DFT results

r²SCAN+rVV10 with HSE06 band edges run on indium fluoride (011̄2) [R3̄c] on top of zinc oxide (112̄0) [P6₃mc] finished: valence offset (film less substrate) = -2.45 eV, conduction offset (film less substrate) = 1.47 eV
r²SCAN+rVV10 with HSE06 band edges run on Rb₂HgO₂(001) [I4/mmm] on top of thallium indium diselenide (211) [I4/mcm] finished: valence offset (film less substrate) = -0.990 eV, conduction offset (film less substrate) = 1.45 eV
r²SCAN+rVV10 with HSE06 band edges run on zirconia(001) [P4₂/nmc] on top of lithium fluoride (100) [Fm3̄m] finished: valence offset (film less substrate) = 1.56 eV, conduction offset (film less substrate) = -4.59 eV
r²SCAN+rVV10 with HSE06 band edges run on P-4m2 AlInP2(112) [zincblende (110)] on Fd-3m La2Zr2O7(110) finished: valence offset (film less substrate) = 2.79 eV, conduction offset (film less substrate) = -0.567 eV
r²SCAN+rVV10 with HSE06 band edges run on calcium orthogermanate (100) [Pnma] on top of barium trisulfide (101) [P4̄2₁m], lattice match 2 finished: valence offset (film less substrate) = -1.97 eV, conduction offset (film less substrate) = 1.03 eV
r²SCAN+rVV10 with HSE06 band edges run on zirconia(100) [P4₂/nmc] on top of CaZn₂P₂(0001) [P3̄m1] finished: valence offset (film less substrate) = -3.45 eV, conduction offset (film less substrate) = 0.746 eV
r²SCAN+rVV10 with HSE06 band edges run on bismuth oxyiodide (001) [P4/nmm] on top of lead chlorofluoride (001) [P4/nmm] finished: valence offset (film less substrate) = 0.955 eV, conduction offset (film less substrate) = -1.32 eV
r²SCAN+rVV10 with HSE06 band edges run on silicon carbide (110) [F4̄3m] on top of copper gallium sulfide (110) [I4̄2d] finished: valence offset (film less substrate) = -0.366 eV, conduction offset (film less substrate) = -0.326 eV